Calculated properties

Within ωB97M-V//ωB97X-D3(BJ), the reactant complex (RC) for the ligand-exchange reaction IrF₆ + BH₃ → IrHF₅ + BH₂F in the gas phase (2S + 1 = 4) (remark: not checked against measurements; strong spin-orbit coupling is left out) is found to have an enthalpy at 298 K with respect to the infinitely separated reactants of -99.9 kJ mol⁻¹.
The etch step (*Si)SiCl3 → *SiCl + SiCl2(g) (SiCl2 leaving; once the site has reacted with 2 Cl2; Ge in place of one of the site's Si neighbours) on Si(100)-(2×1) passivated with one Cl per dimer atom (two per dimer) (1.18 nm² surface cell) was studied in ωB97M-V//r2SCAN+rVV10 (remark: not checked against measurements; includes the strain of a crowded layer), where its reaction energy to separated products at the most favorable site found equals 0.75 eV and its ΔE_rxn (to adsorbed products) equals 0.69 eV.
Al-doped ferroelectric HfO₂ (Pca21, 12.5% cation substitution, 3.12% of O sites vacant for charge compensation) with dopants filling adjacent (001) cation planes one after another (stress-free Hf₂₈Al₄O₆₂ cell, monodomain, 1 = long axis, 3 = polarization direction with fluorite as the nonpolar reference) was studied in HSE (remark: not checked against measurements; uncertain, as one strain is very soft), where its 33 component of the piezoelectric strain tensor d equals -3.2 pm/V, its 31 component of the piezoelectric strain tensor d equals -13.6 pm/V, its 32 component of the piezoelectric strain tensor d equals -0.4 pm/V, its 15 component of the piezoelectric strain tensor d equals -31.8 pm/V and its 24 component of the piezoelectric strain tensor d equals 12.5 pm/V.
gaseous CH4 was studied in PBE0-D3(BJ), where its R(C-H), central atom-ligand equals 1.089 angstrom, its IAO charge on the central C equals -0.76 e and its Bader charge of the central C atom equals -0.01 e.
Within HSE, a Na_{Ga} center in beta-Ga₂O₃ (charge -1, spin 1/2, on the Ga site with 6 O at a mean 2.00 Å, about C1 symmetry, nucleus: Na with 6 O at 2.11 to 2.28 Å, part of the defect, 2.28 Å from the atom with the most spin) is found to have a ²³Na NQCC of 4.25 MHz, an electric field gradient asymmetry parameter of 0.73, a net spin within the atom's Voronoi cell of 0.003 electrons and a Np↑ − Np↓ in the atom's PAW sphere of 0.001 electrons.
the gas-phase dissociative ionization e⁻ + AlClBr → AlCl⁺ + Br + 2 e⁻ was studied in r2SCAN-D4//ωB97X-D3(BJ) (remark: not checked against measurements), where its reaction threshold energy from thermochemistry at 0 K equals 11.67 eV.
Cl at the coincidence interface of Ir(111) with Ti(0001) (one solute atom per 1.02 nm², matched at 16:13 surface cells, rotated by 13.9°, Ti strained by 2.7% and 2.7%) was studied in GGA-PBEsol (remark: the same calculation in r2SCAN missed its lab check; an idealized interface, with no sites tried inside the Ti; the interface's composition is only metastable; a lower structure may exist; a lower, rearranged form isn't counted; the conductor would break within itself first), where its free-surface minus interface segregation energy per solute atom (Rice-Wang, negative = embrittling), with the solute on the Ti fracture surface equals -5.95 eV.
A Taᵢ center in rhombohedral ordered PbZr₀.₅Ti₀.₅O₃ (space group R3m, no. 160) was studied in HSE (remark: a lower state may be missing; the guest may have taken a host atom's site; an unsure finite-size correction; this method missed its lab check on levels), where its zero-phonon line for hole capture in charge state +4 equals 2.39 eV, its dFC (hole capture, initial charge state +4) equals 0.60 eV, its average phonon energy for hole capture in charge state +4 equals 58 meV, its Huang–Rhys factor (lower bound) for hole capture in the +4 charge state equals 10.3, its classical nonradiative hole-trapping barrier (defect charge +4 before capture) equals 1.33 eV and its free-to-bound emission peak (radiative hole capture, initial q = +4) equals 1.79 eV.